Simulation summary

Al5Mn8V11 (No. 12) by r2SCAN meta-GGA → shear modulus 81 GPa, Young's modulus 193 GPa
Sn3In2Si2 (No. 1) by r2SCAN meta-GGA → mean atomic volume 28.9 Å³ per atom